compound & symmetry & case & functional & surface energy [J/m²] \\
\hline
NbTiGe2Si2(100) surface & C2 & 4.3-Å-thick slab & MACE-MPA-0 (machine-learned potential) & 1.41 \\